Computed values

Q: What does r2SCAN+rVV10 give for R-3 CrBr3(0001) on P63/mmc MoSe2(0001)?
A: The work of separation is 0.246 J/m², the shortest interfacial contact distance is 3.61 Å and the interface dipole potential step ΔV is 0.138 eV.

Task: estimate the r2SCAN+rVV10 with HSE06 band edges result for PtSSe/GeI₂ bilayer.
Answer: CBO (PtSSe relative to GeI₂) -0.270 eV

Task: estimate the r2SCAN+rVV10 result for a film of CuAu₃ (100) on AgInTe₂ (001) (remark: this method failed a lab check: work of separation).
Answer: work of separation 1.78 J/m²

Task: estimate the r2SCAN+rVV10 with HSE06 band edges result for P42/mnm GeO2(100) on Fm-3m LiF(100), fit 2.
Answer: VBO (GeO₂ relative to LiF) -0.222 eV and CBO (GeO₂ relative to LiF) -8.32 eV

Task: estimate the r2SCAN+rVV10 result for R-3m Bi4Se3(0001) on Pbam Ca2SnO4(010) (remark: this method failed a lab check: work of separation).
Answer: work of separation 0.503 J/m²

Q: What does r2SCAN+rVV10 give for P4/mmm FePt(001) on Pnma Sr2Sn(001) (remark: this method failed a lab check: work of separation)?
A: The work of separation is 2.39 J/m².

Q: What does r2SCAN+rVV10 give for a film of AgScO₂ (011̄2) on Y₂SiO₅ (101̄)?
A: The work of separation is 1.11 J/m², the shortest interfacial contact distance is 2.15 Å and the interface dipole potential step ΔV is -0.735 eV.

Q: What does r2SCAN+rVV10 give for I-42m Cu2CdSiTe4(110) on Ama2 Sr2SnS4(100)?
A: The work of separation is 0.650 J/m², the shortest interfacial contact distance is 2.19 Å and the interface dipole potential step ΔV is 0.830 eV.